PBEsol ΔSCF on r2SCAN+rVV10 geometries predicts that a surface Hf atom (bonded to 6 O and H, and to C of the adsorbate; 1.5 Å below the adsorbate-free surface's top heavy atom; one of 2 alike) beside intact adsorbed AlMe3 on hydroxylated monoclinic HfO2(-111), with 2.3 terminal OH and 2.3 bridging OH per nm² (coverage 0.76 per nm²) (remark: its lab check passed, but had no case like this; its calibration, in a metal, may not carry over; less sure for a transition metal in a compound) has a Hf 4f7/2 binding energy (referenced to the vacuum level of the adsorbate-free surface, calibrated to one measured line) of 20.98 eV.